Calculated properties

gas-phase dissociative ionization e⁻ + GaMe(vinyl) → GaMe⁺ + C2H3 + 2 e⁻ | CCSD(T)//ωB97X-D3(BJ) (remark: not checked against measurements) | minimum energy thermochemically required for the reaction at 0 K 9.62 eV
low-density non-crystalline InGaZnO4 (mass density 5.24 g/cm³), Ga atom (with a share of the trapped electrons; neighbours O at 1.86, 1.87 and 1.92 Å; nearest metal Ga at 2.44 Å; 1.45 Å from the defect) at an O vacancy (charge 0; the missing O was bonded to 2 Ga and 1 Zn; nearest metals Ga at 1.5 Å, Ga at 1.6 Å, Zn at 1.9 Å, Zn at 3.1 Å and Ga at 3.7 Å) | LAK ΔSCF on r2SCAN geometries (remark: not checked against measurements; a learned potential made the glass) | Ga 2p XPS binding energy shift vs. the mean over Ga atoms in the defect-free film -0.17 eV
the gas-phase dissociative ionization e⁻ + 4-MeC6H4NH2 → C7H7 (SMILES Cc1cc[c]cc1) + NH2⁺ + 2 e⁻, parent molecule: 4-methylaniline | ωB97M-V//ωB97X-D3(BJ) | minimum energy thermochemically required for the reaction at 0 K 15.61 eV
t-ZrO2 (space group P42/nmc) co-doped with 6.25% Gd and 3.12% Ce on cation sites plus 1.56% compensating V_O per O site, stress-free, one quasi-random Zr29Gd2CeO63 cell | r2SCAN (remark: not checked against measurements) | average high-frequency dielectric constant ε_∞ 5.09
a-In2O3, O atom (bonded to 4 In; to 3 In without the defect; 2.56 Å from the defect) at interstitial H (charge -1; as H on metal; nearest metals In at 1.9 Å, In at 2.0 Å, In at 2.8 Å, In at 2.8 Å and In at 3.1 Å) | r2SCAN (remark: not checked against measurements; a learned potential made the glass; usually not the lowest form at this charge; includes a lasting rearrangement of the glass; without the cell's charged background, about 0.2 eV higher per unit of positive charge; with the core hole its sign may differ) | initial-state O 1s binding energy relative to the average for oxygen in the defect-free film -0.20 eV | initial-state O 1s core-level binding energy shift relative to the same atom in the defect-free structure -0.22 eV
wet-etch step in which aqueous H2F3⁻ breaks the Ge-Si bond of the SiGe cluster model Ge(SiH3)(OH)2-SiH3, 3 further explicit waters, etchant at 1 mol/L, direct path with no adduct | ωB97M-V/C-PCM//B3LYP-D4 (remark: this method missed its lab check) | free energy of the pre-reaction complex with respect to the isolated reactants at 25 °C 19.3 kJ mol⁻¹ | Gibbs free energy ΔG of transition state 1 (where Ge–F forms, Ge–Si breaks and H is transferred) relative to the reactants at infinite separation at 25 °C 142.5 kJ mol⁻¹ | free energy at 25 °C of the bond-cleaved intermediate with a new group on the centre, relative to the isolated reactants 140.1 kJ mol⁻¹ | TS2 free energy vs. free reactants (2 H transfers, 25 °C) 138.5 kJ mol⁻¹ | product-complex free energy at 25 °C, referenced to the free reactants -16.9 kJ mol⁻¹
Mo(110)-(2×1) with 0.5 ML of O in threefold hollow sites, Si atom (in H6NSi3; bonded to 2 H and N, and to O of the surface; one of 2 alike) of reacted trisilylamine (split into H6NSi3 (on Mo and O) and 3 × H (on Mo)), coverage 0.89 per nm² | RPBE ΔSCF on r2SCAN+rVV10 geometries (remark: its lab check passed, but had no case like this; other products may be lower) | E_B(Si 2p3/2) (E_F = 0, calibrated to one experimental line) 101.60 eV
gas-phase reaction WOCl4 + HF → WOFCl3 + HCl | CCSD(T)//PBE0-D3(BJ) (remark: not checked against measurements; the barrier from the reactants' complex may be much higher) | Δ‡H (one step, 298 K, from separated reactants) 26.3 kJ mol⁻¹
wurtzite Zn0.67Mg0.33O with aluminum substituted on 4.17% of cation sites and a compensating cation-vacancy concentration of 2.08% of cation sites, stress-free, one quasi-random Zn29Mg16Al2O48 cell, single domain | r2SCAN (remark: not checked against measurements) | stiffness tensor element c11 200 GPa | stiffness tensor element c12 113 GPa | stiffness tensor element c13 99 GPa | stiffness tensor element c33 183 GPa | stiffness tensor element c44 43 GPa
a-Ga-Zn-O (Ga:Zn = 1:2) containing an O_i defect, at a site where it rests at charge 0 as a peroxide ion, with O bonded to Ga at 1.89 Å, Zn at 2.03 Å, and O bonded to Zn at 2.05 Å, Zn at 2.23 Å, Zn at 2.24 Å, Fermi level at the conduction band minimum, against ½O2 | HSE06 (remark: a learned potential made the glass; not checked against measurements, and a related check on crystals missed; a single hole may be bound too weakly; one site in one model) | formation energy in charge state -1 -0.59 eV
C in Fd-3m, As on C's site, charge 0, spin 1/2, about C3v symmetry, nucleus: C with 3 C at 1.52 Å and 1 As at 1.79 Å, 1.79 Å from the atom with the most spin | HSE06 (remark: the cell is far too small for this state) | A_iso(¹³C) 88.7 MHz | ¹³C anisotropic hyperfine parameter b (A∥ = a + 2b) 2.13 MHz | Voronoi atomic spin population ρ 0.031 electrons | spin-up minus spin-down s occupation in the atom's PAW sphere 0.011 electrons | PAW-sphere p spin population of the atom 0.013 electrons
O2 adsorbed on Al-terminated RuAl(100) | r2SCAN+rVV10//rev-vdW-DF2 (remark: the same calculation in rev-vdW-DF2 missed its lab check on binding energies) | adsorption free energy in the harmonic approximation at 200 °C and 10 Pa -2.03 eV | adsorption free energy in the harmonic approximation at 300 °C and 10 Pa -1.79 eV | adsorption free energy in the harmonic approximation at 400 °C and 10 Pa -1.56 eV
4H-SiC in P63mc, Ti on Si's site next to a vacancy of C, 4H polytype, charge +1, spin 1/2, on the hexagonal site of C and the quasi-cubic site of Si, about Cs symmetry, nucleus: Si with 3 C at 1.86 to 1.87 Å, 2.82 Å from the atom with the most spin | r2SCAN on HSE06 geometries (remark: the isotropic part lacks core polarization) | isotropic ²⁹Si hyperfine parameter A_iso -111 MHz | axial component b of the ²⁹Si hyperfine tensor (A∥ = a + 2b) -23.2 MHz
cleavage of the Si-O bond in the hydrogen silsesquioxane model cluster SiH(OH)2-OSiH3 by aqueous HF, 3 further explicit waters, etchant at 1 mol/L, associative path | PBE0-D3(BJ)/SMD//B3LYP-D4 (remark: this method missed its lab check) | free energy of the pre-reaction complex with respect to the isolated reactants at 25 °C 10.9 kJ mol⁻¹ | Gibbs free energy of the first transition state (Si-F bond formation and H transfer) relative to the separated reactants at 25 °C 55.6 kJ mol⁻¹ | relative free energy ΔG of the adduct IM1 at 25 °C (separated reactants taken as zero) 38.8 kJ mol⁻¹ | ΔG of the second intermediate vs. separated reactants (adduct, 25 °C) 37.1 kJ mol⁻¹ | product-complex free energy at 25 °C, referenced to the free reactants 10.1 kJ mol⁻¹
monoclinic Hf0.5Zr0.5O2, space group P21/c, doped with beryllium (9.38% of cation sites) and containing 4.69% compensating oxygen vacancies, stress-free, one quasi-random Zr15Hf14Be3O61 cell | r2SCAN+rVV10 | effective coordination number of beryllium 3.0 | d_mean(Be), bond length 1.553 Å | effective coordination number of hafnium 6.4 | d_mean(Hf), bond length 2.111 Å | effective coordination number of zirconium 6.6 | d_mean(Zr), bond length 2.137 Å
freestanding ZnO thin film with (10-10) orientation and 6 cation layers derived from the wurtzite structure (P63mc), 2×1 cell, bare | one-shot HSE06 on r2SCAN+rVV10 orbitals and geometries (remark: this method missed its lab check; the k-mesh can miss a band edge) | E_vac − E_VBM(bulk) averaged over both surfaces 7.31 eV
TiH(NH2)Cl* dissociation into TiHCl* and NH2* on the N/Ti-terminated TiN(100) surface | harmonic transition-state theory on RPBE//rev-vdW-DF2 | base-10 logarithm of the forward reaction rate constant in s⁻¹ at 200 °C -3.9 | base-10 logarithm of the forward reaction rate constant in s⁻¹ at 300 °C -1.0 | base-10 logarithm of the forward reaction rate constant in s⁻¹ at 400 °C 1.0 | log10 of the reverse rate constant in s⁻¹ at 300 °C, per site at unit coverages 9.7
rutile TiO2 with 2 Al_Ti and 1 V_O per 16-f.u. cell, lowest arrangement found, (110) film clamped to the lattice of SnO2, space group P1, the ideal rutile cell's axes a ≤ b, single domain at 0 K and fixed strain | PBEsol (remark: the same calculation in r2SCAN+rVV10 missed its lab check; the rutile cell can't hold a distortion that may lower it; for one orientation of the dopants; the cell is polar, so this may be a frozen ferroelectric's response; undoped rutile TiO2 comes out much too soft) | average static dielectric constant 55.0 | static dielectric constant perpendicular to the film 37.4 | a-axis static dielectric constant 39.1 | b-axis static dielectric constant 42.3 | static permittivity parallel to the c axis 83.5
an adlayer of NH2 on Rh(211), 1.07 nm² cell | optB88-vdW//rev-vdW-DF2 (remark: lies above a mixture of thinner and denser layers in rev-vdW-DF2) | E_f per adsorbate at 16.9 nm⁻² (average, referenced to NH3(g) and H2(g)) 0.41 eV
oxidation of the Ge–Si bond in the SiGe cluster model GeH(SiH3)F-SiH3 by H2O2 in aqueous solution, 3 further explicit waters, etchant at 1 mol/L, multistep oxidation | LC-ωPBE-D3(BJ)/SMD//B3LYP-D4 (remark: this method missed its lab check; in ωB97M-V/SMD it lies below a neighboring minimum, so is no barrier from that side) | ΔG_TS1 vs. isolated reactants (Si–O bond making plus 2 H transfers, T = 25 °C) 82.2 kJ mol⁻¹
OH-terminated α-cristobalite SiO2(101) with 4.9 OH nm⁻² as single silanols, reaction O-AlBr2* + H → O-AlBr* + HBr (ligand's removal by a hydrogen atom; following O-H* + AlBr3 → O-AlBr2* + HBr; the grafted Al is bonded to one O and one OH of the surface), 1.63 nm² cell | r2SCAN+rVV10 (remark: no other adsorption site was searched) | ZPE correction to E_ads (before reaction) 0.04 eV
amorphous In-Ga-Zn oxide (In:Ga:Zn = 5:1:6), O atom (bonded to 2 In and 1 Ga at 1.85 to 2.25 Å), defect-free, quenched sample 1 | r2SCAN with semicore states (remark: such values missed their lab check; a learned potential made the glass) | ¹⁷O C_Q 4.67 MHz
dissociative ionization of gas-phase InH3 by electron impact to give InH2⁺ + H + 2e⁻ | ωB97M-V//ωB97X-D3(BJ) (remark: not checked against measurements) | minimum energy thermochemically required for the reaction at 0 K 9.72 eV
shorted BaTiO3-based FeCAP (P4mm phase, (001) orientation) with Fe(001) electrodes, 17 cation planes thick, ending in BaO, bcc Fe strained to fit the film, abrupt single-domain model, planes counted from the interface that the polarization points away from | r2SCAN+rVV10 (remark: not checked against measurements) | g(E_F) for cation layer 7 0.0027 per eV per cation | g(E_F) for cation layer 8 0.27 per eV per cation | g(E_F) for cation layer 9 0.0045 per eV per cation | g(E_F) for cation layer 10 0.46 per eV per cation | g(E_F) for cation layer 11 0.0074 per eV per cation | g(E_F) for cation layer 12 0.72 per eV per cation
Si(OH)3-N(SiH3)2 + HCl reaction in water (Si–N bond breaking, silicon nitride cluster model), 3 further explicit waters, etchant at 1 mol/L, its parts already together, direct path with no adduct | B3LYP-D4/C-PCM (remark: this method missed its lab check; ωB97M-V's Si-N barriers are far below those from measured etch rates) | ΔG(lower → upper point) at T = 25 °C using the barrier-determining pair from ωB97M-V 70.7 kJ mol⁻¹
Ru(0001) slab carrying adsorbed Ru(cyclo[CH2CHCHCHCHCH]) | RPBE//rev-vdW-DF2 (remark: the same calculation in rev-vdW-DF2 missed its lab check) | formation energy w.r.t. Ru(s) + CH4(g) + H2(g) 7.96 eV
gaseous Mo(PhEt)(CO), name: carbonyl(ethylbenzene)molybdenum | ωB97M-V without VV10//ωB97X-D3(BJ) (remark: not checked against measurements) | isotropic static electronic polarizability 21.6 Å^3
indium zinc oxide (amorphous, 1 In per 5 Zn), Zn atom (neighbours O at 1.93, 1.93 and 2.02 Å; nearest metal Zn at 2.74 Å; 1.94 Å from the defect) at an O vacancy (charge +1; the missing O was bonded to 4 Zn; nearest metals Zn at 1.9 Å, Zn at 1.9 Å, Zn at 2.0 Å, Zn at 2.1 Å and Zn at 3.5 Å) | LAK on r2SCAN geometries (remark: a learned potential made the glass; it may ionize in a larger cell; this form is never the stable one in HSE06) | s-like net spin within the atom's PAW radius 0.034 electrons | atomic p spin population (PAW sphere) 0.042 electrons | local d spin magnetization in the PAW sphere 0.006 electrons
SiO2 on the basal planes of 4H-SiC, O atom (bonded to 1 H at 1.03 Å and 2 Si at 1.74 to 1.82 Å; 2.8 Å from the defect's centre; 1.0 Å into the amorphous SiO2 from the interface at the Si face (0001) of 4H-SiC) at interstitial H (charge +1; 3.8 Å into the amorphous SiO2 from the interface at the Si face (0001) of 4H-SiC) in a stack | HSE06 ΔSCF (remark: atoms' shifts narrowly missed their lab check; one small model of the interface; a bond of the stack has broken) | O 1s binding energy shift relative to the average inside the defect-free amorphous SiO2 2.14 eV
Ni3Si in Pm-3m, interstitial F, under 1 bar of F2, if no compound forms | r2SCAN (remark: not checked against measurements) | log10 of the equilibrium concentration of dissolved F in atoms per host atom at 100 °C -28.0 | log10 of the equilibrium concentration of dissolved F in atoms per host atom at 400 °C -17.4 | log10 of the equilibrium concentration of dissolved F in atoms per host atom at 800 °C -12.5
regular Si atom (as a self-trapping site) near the interface of Si4O5N2 on Si(001), 0.6 Å into the amorphous Si4O5N2 from interface 1, at a site bonded to 1 N + 3 O, Fermi level at the VBM of Si | HSE06 (remark: one site in one model; not checked against measurements) | formation energy from the neutral site as built, charge 0 0.00 eV
e + C3H8 → CH3 + C2H5+ + 2e (dissociative ionization, gas phase), parent molecule: propane | r2SCAN-D4//ωB97X-D3(BJ) | minimum energy thermochemically required for the reaction at 0 K 11.66 eV